Calculated properties

MACE-MPA-0 (machine-learned potential) run on SrBaRhO4 [I4mm] finished: minimum optical phonon frequency ω_min at the Γ point (imaginary modes negative) = 61.35 cm⁻¹
MACE-MPA-0 (machine-learned potential) run on TaNbVN3 [Pm] finished: minimum optical phonon frequency ω_min at the Γ point (imaginary modes negative) = 102.3 cm⁻¹
PET-OMAD-S (machine-learned potential) run on wurtzite cadmium oxide finished: minimum optical phonon frequency ω_min at the Γ point (imaginary modes negative) = 48.16 cm⁻¹
DFT (PBEsol) run on LiGaMo2O8 [P-1] finished: minimum optical phonon frequency ω_min at the Γ point (imaginary modes negative) = 73.86 cm⁻¹, average ε∞ = 3.837, directionally averaged long-wavelength refractive index = 1.959